Calculated properties

Zr2Fe3Si (space group P63/mmc), (10-10) surface, 4.3 Å film by HSE06 hybrid DFT (remark: doubtful) → WF 3.5 eV
LaCu2SnSb, (110) surface slab, approximately 9 Å in thickness, {100}-oriented in the parent tetragonal frame, zinc in place of the outermost copper by BLYP → WF 3.2 eV
ScSbSe2Te (space group Cm), two-dimensional (2D) nanosheet, 3 layers thick by DFT-LDA (remark: doubtful) → WF 4.8 eV
Nb5Al3, (101) surface slab, ca. 11 Å thick, outermost niobium exchanged for zirconium by r2SCAN meta-GGA → WF 3.8 eV